Computed values

Crystal	Symmetry	System	Theory	Strain-induced change in total energy [meV per atom]	Average in-plane normal stress (+ tensile, − compressive) [GPa]
GaAl2BP4	P3m1	+1.5% biaxial strain in the (0001) plane	SevenNet-0+D3(BJ) (machine-learned potential)	4.072	2.415